{"formula": "CaMg3Ga2", "sg": "No. 71", "xc": "r2SCAN", "avg. Bader vol. (Ca) [Å³]": 15.1, "avg. Bader vol. (Mg) [Å³]": 9.5, "avg. Bader vol. (Ga) [Å³]": 45.6}
{"formula": "Mg5Ga5Sn", "sg": "No. 187", "xc": "r2SCAN", "avg. Bader vol. (Mg) [Å³]": 8.5, "avg. Bader vol. (Ga) [Å³]": 25.9, "avg. Bader vol. (Sn) [Å³]": 50.7}
{"formula": "RhPtZn4", "sg": "No. 12", "xc": "r2SCAN", "avg. Bader vol. (Rh) [Å³]": 17.0, "avg. Bader vol. (Pt) [Å³]": 19.6, "avg. Bader vol. (Zn) [Å³]": 11.6}
{"formula": "La8P3Se4F", "sg": "R-3m", "xc": "r2SCAN+rVV10", "avg. Bader vol. (La) [Å³]": 23.5, "avg. Bader vol. (P) [Å³]": 31.3, "avg. Bader vol. (Se) [Å³]": 32.8, "avg. Bader vol. (F) [Å³]": 16.7}
{"formula": "LaPdBN", "sg": "P4/nmm", "xc": "r2SCAN", "avg. Bader vol. (La) [Å³]": 19.8, "avg. Bader vol. (Pd) [Å³]": 16.7, "avg. Bader vol. (B) [Å³]": 6.2, "avg. Bader vol. (N) [Å³]": 15.3}
{"formula": "MnZr2TaO8", "sg": "No. 12", "xc": "r2SCAN+U", "avg. Bader vol. (Mn) [Å³]": 8.5, "avg. Bader vol. (Zr) [Å³]": 10.1, "avg. Bader vol. (Ta) [Å³]": 9.0, "avg. Bader vol. (O) [Å³]": 13.4}
{"formula": "CaSn2Cl6", "sg": "No. 14", "xc": "r2SCAN+rVV10", "avg. Bader vol. (Ca) [Å³]": 13.6, "avg. Bader vol. (Sn) [Å³]": 24.0, "avg. Bader vol. (Cl) [Å³]": 30.1}
{"formula": "MgFeIr4Ga2", "sg": "No. 123", "xc": "r2SCAN", "avg. Bader vol. (Mg) [Å³]": 4.6, "avg. Bader vol. (Fe) [Å³]": 9.1, "avg. Bader vol. (Ir) [Å³]": 19.2, "avg. Bader vol. (Ga) [Å³]": 10.1}
{"formula": "La5CuTi2O7S5", "sg": "No. 62", "xc": "r2SCAN", "avg. Bader vol. (La) [Å³]": 19.1, "avg. Bader vol. (Cu) [Å³]": 13.8, "avg. Bader vol. (Ti) [Å³]": 7.5, "avg. Bader vol. (O) [Å³]": 13.3, "avg. Bader vol. (S) [Å³]": 26.6}
{"formula": "VSe2 (vanadium diselenide)", "sg": "No. 64", "xc": "r2SCAN+rVV10", "avg. Bader vol. (V) [Å³]": 9.9, "avg. Bader vol. (Se) [Å³]": 26.1}
{"formula": "Cs2HgBr4 (cesium tetrabromomercurate(II))", "sg": "No. 62", "xc": "r2SCAN+rVV10", "avg. Bader vol. (Cs) [Å³]": 40.1, "avg. Bader vol. (Hg) [Å³]": 25.9, "avg. Bader vol. (Br) [Å³]": 41.9}
{"formula": "Ni3GaGe3", "sg": "No. 148", "xc": "r2SCAN", "avg. Bader vol. (Ni) [Å³]": 12.7, "avg. Bader vol. (Ga) [Å³]": 13.4, "avg. Bader vol. (Ge) [Å³]": 16.5}
{"formula": "La21Fe8C12Bi7", "sg": "No. 225", "xc": "r2SCAN", "avg. Bader vol. (La) [Å³]": 24.8, "avg. Bader vol. (Fe) [Å³]": 14.2, "avg. Bader vol. (C) [Å³]": 15.4, "avg. Bader vol. (Bi) [Å³]": 47.9}
{"formula": "V2Pd9Cu", "sg": "No. 123", "xc": "r2SCAN", "avg. Bader vol. (V) [Å³]": 9.9, "avg. Bader vol. (Pd) [Å³]": 15.7, "avg. Bader vol. (Cu) [Å³]": 11.6}
{"formula": "Mg2Ag9Zn", "sg": "No. 123", "xc": "r2SCAN", "avg. Bader vol. (Mg) [Å³]": 6.2, "avg. Bader vol. (Ag) [Å³]": 19.9, "avg. Bader vol. (Zn) [Å³]": 14.0}
{"formula": "Ba2Y(CO3)2F3", "sg": "No. 60", "xc": "r2SCAN", "avg. Bader vol. (Ba) [Å³]": 23.6, "avg. Bader vol. (Y) [Å³]": 11.8, "avg. Bader vol. (C) [Å³]": 3.1, "avg. Bader vol. (O) [Å³]": 14.2, "avg. Bader vol. (F) [Å³]": 14.7}
{"formula": "CaLaAg2", "sg": "No. 225", "xc": "r2SCAN", "avg. Bader vol. (Ca) [Å³]": 15.2, "avg. Bader vol. (La) [Å³]": 25.0, "avg. Bader vol. (Ag) [Å³]": 32.6}
{"formula": "Mg3RhPd2In3", "sg": "No. 189", "xc": "r2SCAN", "avg. Bader vol. (Mg) [Å³]": 6.3, "avg. Bader vol. (Rh) [Å³]": 23.4, "avg. Bader vol. (Pd) [Å³]": 27.9, "avg. Bader vol. (In) [Å³]": 22.6}
{"formula": "BaSiH6", "sg": "No. 166", "xc": "r2SCAN", "avg. Bader vol. (Ba) [Å³]": 25.4, "avg. Bader vol. (Si) [Å³]": 4.6, "avg. Bader vol. (H) [Å³]": 9.9}
{"formula": "Y2CuGe4", "sg": "Amm2", "xc": "r2SCAN", "avg. Bader vol. (Y) [Å³]": 15.8, "avg. Bader vol. (Cu) [Å³]": 14.6, "avg. Bader vol. (Ge) [Å³]": 22.8}
{"formula": "W4Pt5Cu", "sg": "No. 123", "xc": "r2SCAN", "avg. Bader vol. (W) [Å³]": 13.5, "avg. Bader vol. (Pt) [Å³]": 16.9, "avg. Bader vol. (Cu) [Å³]": 10.7}
{"formula": "La2Pd6Al", "sg": "No. 166", "xc": "r2SCAN", "avg. Bader vol. (La) [Å³]": 20.2, "avg. Bader vol. (Pd) [Å³]": 20.7, "avg. Bader vol. (Al) [Å³]": 7.0}
{"formula": "K4CrO4", "sg": "No. 2", "xc": "r2SCAN+U", "avg. Bader vol. (K) [Å³]": 20.0, "avg. Bader vol. (Cr) [Å³]": 8.8, "avg. Bader vol. (O) [Å³]": 18.7}
{"formula": "C2H12Cl4N4O2OsS2", "sg": "No. 81", "xc": "r2SCAN+rVV10", "avg. Bader vol. (Os) [Å³]": 14.2, "avg. Bader vol. (C) [Å³]": 5.7, "avg. Bader vol. (O) [Å³]": 18.1, "avg. Bader vol. (N) [Å³]": 15.7, "avg. Bader vol. (H) [Å³]": 2.6, "avg. Bader vol. (S) [Å³]": 22.8}